Simulation summary

Crystal; System; Theory; Remark; Result
amorphous oxide of In and Zn in the atomic ratio 2:1; O atom (neighbours Zn at 1.92 Å (which has 4 O), Zn at 1.93 Å (4 O), Zn at 1.95 Å (4 O), Zn at 1.99 Å (4 O)), no defects, quench #3, broadening = 1 eV, energy calibrated to expt. ZnO peak; r2SCAN with a full core hole; "such values missed their lab check; a learned potential made the glass"; "onset of the O K-edge absorption (where the cross-section reaches 0.25 Mb) 532.76 eV; centroid of the O K-edge absorption (over 528 to 548 eV) 538.67 eV; peak energy of the O K-edge absorption (the only peak) 535.5 eV"
amorphous oxide of In and Zn in the atomic ratio 1:5; "O atom (neighbours Zn at 1.94 Å (which has 4 O), Zn at 1.95 Å (4 O), Zn at 1.97 Å (3 O), Zn at 2.01 Å (3 O); 2.65 Å from the defect) at an O vacancy (charge 0; the missing O was bonded to 4 Zn; nearest metals Zn at 1.5 Å, Zn at 1.8 Å, Zn at 2.0 Å, Zn at 2.4 Å and Zn at 3.2 Å), broadening = 1 eV, energy calibrated to expt. ZnO peak"; LAK with a full core hole on r2SCAN geometries; "such values missed their lab check; a learned potential made the glass"; "onset of the O K-edge absorption (where the cross-section reaches 0.25 Mb) 531.99 eV; centroid of the O K-edge absorption (over 528 to 548 eV) 538.37 eV; peak energy of the O K-edge absorption (the only peak) 534.7 eV"
a-In–Ga–Zn–O with cation ratio In:Ga:Zn = 2:1:3; O atom (neighbours Ga at 1.85 Å (which has 4 O), Zn at 1.99 Å (4 O), Zn at 2.05 Å (4 O), Zn at 2.06 Å (4 O)), no defects, quench #3, broadening = 1 eV, energy calibrated to expt. ZnO peak; r2SCAN with a full core hole; "such values missed their lab check; a learned potential made the glass"; "onset of the O K-edge absorption (where the cross-section reaches 0.25 Mb) 532.78 eV; centroid of the O K-edge absorption (over 528 to 548 eV) 538.36 eV; peak energy of the O K-edge absorption (1st of 2 peaks) 535.6 eV; peak energy of the O K-edge absorption (2nd of 2 peaks) 537.5 eV"
amorphous oxide of In and Ga in the atomic ratio 2:1; O atom (neighbours Ga at 2.01 Å (which has 5 O), In at 2.14 Å (5 O), In at 2.15 Å (6 O), In at 2.37 Å (6 O)), no defects, quench #4, broadening = 1 eV, energy calibrated to expt. ZnO peak; r2SCAN with half a core hole; "such values missed their lab check; a learned potential made the glass"; "onset of the O K-edge absorption (where the cross-section reaches 0.25 Mb) 531.74 eV; centroid of the O K-edge absorption (over 528 to 548 eV) 538.82 eV; peak energy of the O K-edge absorption (1st of 3 peaks) 534.2 eV; peak energy of the O K-edge absorption (2nd of 3 peaks) 537.2 eV; peak energy of the O K-edge absorption (3rd of 3 peaks) 540.6 eV"
amorphous InGaZnO4 (cooled at 3 K/ps); O atom (neighbours Ga at 1.79 Å (which has 4 O), Zn at 1.90 Å (4 O), In at 2.15 Å (6 O)), defect-free, quenched sample 5, 1 eV broadening, energy scale calibrated to ZnO's measured peak; r2SCAN with half a core hole; "such values missed their lab check; a learned potential made the glass"; "onset of the O K-edge absorption (where the cross-section reaches 0.25 Mb) 532.31 eV; centroid of the O K-edge absorption (over 528 to 548 eV) 538.67 eV; peak energy of the O K-edge absorption (1st of 2 peaks) 534.7 eV; peak energy of the O K-edge absorption (2nd of 2 peaks) 537.2 eV"
amorphous oxide of In and Zn in the atomic ratio 1:3; "O atom (of a hydroxyl; neighbours Zn at 2.01 Å (which has 4 O), Zn at 2.01 Å (5 O), Zn at 2.04 Å (4 O); H at 0.971 Å; 0.97 Å from the defect) at interstitial H (charge +1; as a hydroxyl; nearest metals Zn at 2.2 Å, Zn at 2.3 Å, Zn at 2.5 Å, Zn at 2.7 Å and Zn at 2.7 Å), broadening = 1 eV, energy calibrated to expt. ZnO peak"; LAK with a full core hole on r2SCAN geometries; "such values missed their lab check; a learned potential made the glass"; "onset of the O K-edge absorption (where the cross-section reaches 0.25 Mb) 533.73 eV; centroid of the O K-edge absorption (over 528 to 548 eV) 539.65 eV; peak energy of the O K-edge absorption (1st of 2 peaks) 535.9 eV; peak energy of the O K-edge absorption (2nd of 2 peaks) 545.6 eV"
amorphous oxide of In and Zn in the atomic ratio 1:2; O atom (neighbours Zn at 1.96 Å (which has 4 O), Zn at 1.99 Å (4 O), In at 2.20 Å (5 O), In at 2.26 Å (6 O)), no defects, quench #2, broadening = 1 eV, energy calibrated to expt. ZnO peak; r2SCAN with a full core hole; "such values missed their lab check; a learned potential made the glass"; "onset of the O K-edge absorption (where the cross-section reaches 0.25 Mb) 531.68 eV; centroid of the O K-edge absorption (over 528 to 548 eV) 538.26 eV; peak energy of the O K-edge absorption (1st of 3 peaks) 533.4 eV; peak energy of the O K-edge absorption (2nd of 3 peaks) 540.7 eV; peak energy of the O K-edge absorption (3rd of 3 peaks) 543.7 eV"
amorphous oxide of Ga and Zn in the atomic ratio 2:1; O atom (neighbours Ga at 1.87 Å (which has 4 O), Ga at 1.89 Å (4 O), Ga at 1.95 Å (5 O)), no defects, quench #4, broadening = 1 eV, energy calibrated to expt. ZnO peak; LAK with a full core hole on r2SCAN geometries; "such values missed their lab check; a learned potential made the glass"; "onset of the O K-edge absorption (where the cross-section reaches 0.25 Mb) 532.81 eV; centroid of the O K-edge absorption (over 528 to 548 eV) 538.59 eV; peak energy of the O K-edge absorption (1st of 2 peaks) 534.7 eV; peak energy of the O K-edge absorption (2nd of 2 peaks) 537.4 eV"
amorphous oxide of In and Zn in the atomic ratio 5:1; O atom (neighbours Zn at 1.94 Å (which has 4 O), In at 2.10 Å (6 O), In at 2.29 Å (5 O), In at 2.34 Å (5 O)), defect-free melt-quenched model 7, after rearrangement to a lower-energy configuration, 1 eV broadening, energies calibrated against the measured peak of ZnO; r2SCAN with a full core hole; "such values missed their lab check; a learned potential made the glass"; "onset of the O K-edge absorption (where the cross-section reaches 0.25 Mb) 531.53 eV; centroid of the O K-edge absorption (over 528 to 548 eV) 538.17 eV; peak energy of the O K-edge absorption (1st of 3 peaks) 533.6 eV; peak energy of the O K-edge absorption (2nd of 3 peaks) 538.0 eV; peak energy of the O K-edge absorption (3rd of 3 peaks) 540.2 eV"
amorphous oxide of Ga and Zn in the atomic ratio 1:5; O atom (neighbours Zn at 1.91 Å (which has 4 O), Zn at 1.92 Å (4 O), Zn at 1.99 Å (5 O), Zn at 2.05 Å (4 O)), no defects, quench #6, broadening = 1 eV, energy calibrated to expt. ZnO peak; LAK with a full core hole on r2SCAN geometries; "such values missed their lab check; a learned potential made the glass"; "onset of the O K-edge absorption (where the cross-section reaches 0.25 Mb) 531.87 eV; centroid of the O K-edge absorption (over 528 to 548 eV) 538.99 eV; peak energy of the O K-edge absorption (1st of 5 peaks) 534.2 eV; peak energy of the O K-edge absorption (2nd of 5 peaks) 537.5 eV; peak energy of the O K-edge absorption (3rd of 5 peaks) 540.4 eV; peak energy of the O K-edge absorption (4th of 5 peaks) 543.4 eV"
amorphous In-Ga-Zn oxide (In:Ga:Zn = 2:3:1); O atom (neighbours Ga at 1.83 Å (which has 4 O), Ga at 1.86 Å (4 O), Ga at 1.92 Å (5 O)), defect-free, quenched sample 8, 1 eV broadening, energy scale calibrated to ZnO's measured peak; r2SCAN with half a core hole; "such values missed their lab check; a learned potential made the glass"; "onset of the O K-edge absorption (where the cross-section reaches 0.25 Mb) 533.27 eV; centroid of the O K-edge absorption (over 528 to 548 eV) 539.53 eV; peak energy of the O K-edge absorption (1st of 2 peaks) 538.0 eV; peak energy of the O K-edge absorption (2nd of 2 peaks) 542.7 eV"